Simulation summary

| formula | symmetry | case | method | remark | enthalpy of formation [eV atom⁻¹] |
|---|---|---|---|---|---|
| Sr2Zn3Cd5 | P-4m2 | - | WC | doubtful: it includes the strain energy of another functional's geometry | -0.2 |
| C12H8N2S4 | P-1 | - | HSE06+D3(BJ) | - | 0.1 |
| rhombohedral HfTa₂CrC₃ | R3m | - | PET-OMat-S (machine-learned potential) | - | -0.5 |
| orthorhombic ZrMnIr | Imma | - | PET-OMat-S (machine-learned potential) | - | -0.6 |
| tetragonal Rh₅Fe | P4/mmm | - | SevenNet-0 (machine-learned potential) | - | 0.0 |
| trigonal ZrSnS₂Te₂ | P-3m1 | - | BEEF-vdW | - | -0.8 |
| Al5PAs3Sb | Imm2 | - | GGA-PBEsol | - | -0.4 |
| rhombohedral MgAlInHfO₆ | R3 | - | r²SCAN+rVV10 | - | -3.1 |
| trigonal MgHg₅S₂Te₄ | P3m1 | - | TM | - | -0.2 |
| trigonal Na₂MnF₆ | P-31m | spin-polarized, FM | HSE | - | -2.7 |
| rhombohedral YPd₄Cu₂Si | R-3m | - | HSE | doubtful: it includes the strain energy of another functional's geometry | -0.7 |
| trigonal Li₂V₂Se₃S | P3m1 | - | PET-OMAD-S (machine-learned potential) | - | -1.1 |